DFT results

When Sc8CSe3S4 (R-3m, #166) is calculated with r2SCAN, the Im ε_inter at ħω = 0.5 eV is 32, the Im ε_inter at ħω = 0.75 eV is 28, the Im ε_inter at ħω = 1 eV is 21, the Im ε_inter at ħω = 1.25 eV is 11, the Im ε_inter at ħω = 1.5 eV is 7.9 and the Im ε_inter at ħω = 2 eV is 4.7.
We ran r2SCAN on Sr3Al5 (P63/mmc) and found that its Im ε_inter at ħω = 0.5 eV is 39, its Im ε_inter at ħω = 0.75 eV is 35, its Im ε_inter at ħω = 1 eV is 33, its Im ε_inter at ħω = 1.25 eV is 31, its Im ε_inter at ħω = 1.5 eV is 18 and its Im ε_inter at ħω = 2 eV is 21.
When AgCu5S4 (Pmmn) is calculated with r2SCAN, the Im ε_inter at ħω = 0.5 eV is 29, the Im ε_inter at ħω = 0.75 eV is 16, the Im ε_inter at ħω = 1 eV is 8.3, the Im ε_inter at ħω = 1.25 eV is 5.2, the Im ε_inter at ħω = 1.5 eV is 3.5 and the Im ε_inter at ħω = 2 eV is 1.7.
We ran r2SCAN on ScPd4In3 (I4/mmm, #139) and found that its Im ε_inter at ħω = 3 eV is 11 and its Im ε_inter at ħω = 5 eV is 8.2.